Computed values

With GAM, we obtain for MgMnRu4Ga2 (space group P4/mmm) (remark: doubtful) a calculated band gap of 0.00 eV.

Calculations on C10H24Cu2N4O8 (space group P-1) (at 2 gigapascals) with r2SCAN+D3(BJ) (remark: not the ground state; without LO-TO splitting) yield a highest optical phonon frequency at Γ of 3199 cm⁻¹.

Calculations on Sn2VS3Te3 (space group P3m1) with rev-vdW-DF2 yield a net spin moment of 0.15 μ_B/atom.

With GGA-PBEsol, we obtain for 1T-PdSe2 (space group P-3m1) (under uniaxial strain of +2% in the [1-100] direction, other dimensions fixed) a reflectance at 589 nm of 74.17 %, a real part of the complex refractive index at 589 nm of 2.236, an extinction coefficient k at 589 nm of 4.914, a real part of the complex refractive index at 193 nm of 1.679 and an extinction coefficient k at 193 nm of 1.059.

Calculations on NaInSbH (space group P63mc) with r2SCAN-L (remark: doubtful: it includes the strain energy of another functional's geometry) yield an E_f of -0.27 eV/atom.

Calculations on RhPt2Cu4Ni (space group I4/mmm) (-0.5% biaxial strain in the (001) plane) with GGA-PBEsol yield a D(E) averaged from about 0.2 eV below to about 0.2 eV above E_F of 1.396 states/eV per atom, an energy relative to the unstrained structure of 0.365 meV atom⁻¹ and an average in-plane stress (tensile positive) of -0.876 GPa.

Calculations on Ca3SO6 (space group R-3) with HSE06 hybrid DFT yield an effective mass of electrons of 0.87 m₀.

Calculations on Mn2Hf2CSi2 (space group I4/mmm) (ferromagnetic) with HISS yield a D(E) averaged from about 0.4 eV below to about 0.4 eV above E_F of 0.299 states/eV per atom, a spin polarisation near the Fermi level of 15.61 % and a largest single-site spin moment (m_max) of 1.746 μ_B.

Calculations on NbIr (space group P4/mmm) (-1% strain applied along the [001] axis) with GGA-PBEsol yield a D(E) averaged from about 0.2 eV below to about 0.2 eV above E_F of 0.790 states/eV per atom, a mean Fermi speed of 6.280 10⁵ m/s and a uniaxial normal stress (compression negative) of -3.530 GPa.

Calculations on Mn3Fe2Co2 (space group Fmmm) (+1.6% strain applied along the [001] axis) with r2SCAN meta-GGA yield a D(E) averaged from about 0.2 eV below to about 0.2 eV above E_F of 0.625 states/eV per atom, a spin polarisation near the Fermi level of -52.32 %, a largest single-site spin moment (m_max) of 3.690 μ_B, an energy relative to the unstrained structure of 2.085 meV atom⁻¹ and a uniaxial normal stress (compression negative) of 3.255 GPa.

Calculations on Co2S (space group Cmcm) with PBEsol+DMFT yield a maximum long-time d-shell magnetic moment in the paramagnetic phase of 0.323 μ_B, a largest instantaneous d-shell magnetic moment of 1.503 μ_B and a mass enhancement m*/m of 1.645.

Calculations on Sn2HgBi2 (space group I4/mmm) with GGA-PBEsol yield a min. optical phonon freq. at Γ (imag. as negative) of 17.17 cm⁻¹.